First-principles data

inverse trirutile Cr2TeO6 / GGA-PBE (remark: not the ground state) / total magnetic moment per atom 0.66 Bohr magnetons per atom
PdCoFe2 (#123) / GGA-PBE / total magnetic moment per atom 1.94 Bohr magnetons per atom
Co5PdNi4 (P3m1), -2.25% biaxial strain in the (0001) plane, other dimensions held / GGA-PBEsol / total magnetic moment per atom 1.09 Bohr magnetons per atom
Co7Fe (#123) / GGA-PBEsol (remark: doubtful) / total magnetic moment per atom 1.73 Bohr magnetons per atom
Cr2SeO5 (#12) / PBE+U / total magnetic moment per atom 0.00 Bohr magnetons per atom
CrWCN (#119), at 4 gigapascals / LDA / total magnetic moment per atom 0.38 Bohr magnetons per atom
CsCl-type CoTi / SCAN / total magnetic moment per atom 0.44 Bohr magnetons per atom
Co3Te4 (#227), +1% (001) biaxial strain / GGA-PBEsol / total magnetic moment per atom 0.05 Bohr magnetons per atom
VS2 (#58) / GGA-PBEsol / total magnetic moment per atom 0.29 Bohr magnetons per atom
ZnMnTe2 (#115) / r²SCAN / total magnetic moment per atom 0.00 Bohr magnetons per atom
Ir2NiCu3 (P-3m1) / GGA-PBE / total magnetic moment per atom 0.19 Bohr magnetons per atom
MgMnSe2 (I41/amd) / GGA-PBEsol / total magnetic moment per atom 0.00 Bohr magnetons per atom
SnFe3Ge (#160), -0.75% (0001) biaxial strain / GGA-PBE / total magnetic moment per atom 1.18 Bohr magnetons per atom
Ti3WO8 (#12), +2% (001) biaxial strain / GGA-PBEsol (remark: doubtful: the run may have ended in a false, metastable or unconverged electronic or spin state) / total magnetic moment per atom 0.06 Bohr magnetons per atom
LaFeO3 (Pm-3m) / GGA-PBEsol / total magnetic moment per atom 0.56 Bohr magnetons per atom [expt.: LaFeO3 (orthorhombic perovskite, Pnma): saturation moment per atom = 0.0088 μB (single crystal, in a saturating field, weak ferromagnetic moment of canted antiferromagnet, bulk)]
Ga2Ti2CeSb (#99) / GGA-PBEsol / total magnetic moment per atom 0.13 Bohr magnetons per atom
Al2Fe2CdO7 (#15) / r²SCAN / total magnetic moment per atom 0.00 Bohr magnetons per atom
CrPtO2 (#166), cell parameters taken from PtCoO2 / GGA-PBEsol / total magnetic moment per atom 0.73 Bohr magnetons per atom
V2ZrSn3C5 (#194) / GGA-PBE / total magnetic moment per atom 0.00 Bohr magnetons per atom
hcp Co (P63/mmc), +2% biaxial strain in the (0001) plane, other dimensions held / GGA-PBE / total magnetic moment per atom 1.61 Bohr magnetons per atom [expt.: unstrained Co (P63/mmc): saturation moment per atom = 1.716 μB (extrapolated to 0 K)]
Rb2AgFeF6 (I4/mmm) / r²SCAN / total magnetic moment per atom 0.00 Bohr magnetons per atom
MnSe2 (Pa-3), spins alternating (111) planes / LDA / total magnetic moment per atom 0.00 Bohr magnetons per atom [expt.: MnSe2 (P-3m1): saturation moment per atom = 1.3 μB (monolayer, film, approximate, MBE-grown on GaSe-seeded GaAs)]
TiZrMn2O6 (#146), +1.5% strain along the [1-100] axis, no transverse cell relaxation / GGA-PBEsol / total magnetic moment per atom 0.00 Bohr magnetons per atom
NiPtCoFe3 (#99), -0.5% (001) biaxial strain / revPBE / total magnetic moment per atom 1.82 Bohr magnetons per atom